First-principles data

Task: estimate the MACE-MPA-0 (machine-learned potential) result for a neutral Ba vacancy in Ba2Ag2CS (space group P-6m2) (24-atom cell, from the pure elements).
Answer: formation enthalpy 1.42 eV

Task: estimate the SevenNet-0 (machine-learned potential) result for a neutral vacant bromine site (Va_Br) in CdSbS2Br (space group C2/m, No. 12) (30-site supercell, all Δμ = 0 relative to the elemental phases).
Answer: formation enthalpy 1.19 eV

Task: estimate the DFT (LDA) result for a neutral vacant antimony site (Va_Sb) (site 2 of 2) in GeSb2Te4 (GST-124) (space group R3m, No. 160) (28-site supercell, all Δμ = 0 relative to the elemental phases).
Answer: formation enthalpy 0.86 eV

Q: What does rev-vdW-DF2 give for neutral antisite cobalt on the silicon sublattice (Co_Si) (4-fold site) in CoNiSi4 (space group R-3m, No. 166) (24-site supercell, all Δμ = 0 relative to the elemental phases) (remark: doubtful: it includes the strain energy of another functional's geometry)?
A: The formation enthalpy is 1.07 eV.

Q: What does r2SCAN+D3(BJ) give for a neutral native tin interstitial (Sn_i) in SnPt2S3Se3 (space group P3m1, No. 156) (36-site supercell, all Δμ = 0 relative to the elemental phases)?
A: The formation enthalpy is 1.29 eV.

Task: estimate the vdW-DF result for a neutral vacant gold site (Va_Au) in AuAsO4 (space group C2/c, No. 15) (36-site supercell, all Δμ = 0 relative to the elemental phases) (remark: doubtful: it includes the strain energy of another functional's geometry).
Answer: formation enthalpy 4.24 eV

Q: What does SevenNet-l3i5 (machine-learned potential) give for a neutral O vacancy (site 1 of 2) in LaYO3 (space group R32) (40-atom cell, from the pure elements)?
A: The formation enthalpy is 6.61 eV.

Q: What does PET-OMAD-S (machine-learned potential) give for neutral antisite tellurium on the gallium sublattice (Te_Ga) (site 2 of 3) in InGa3TeSe3 (space group P3m1, No. 156) (+2% biaxial epitaxial strain on (0001) (ordered-phase indexing), 32-atom simulation cell, elemental phases as reference) (remark: doubtful: it includes the strain energy of another functional's geometry)?
A: The formation enthalpy is 2.08 eV.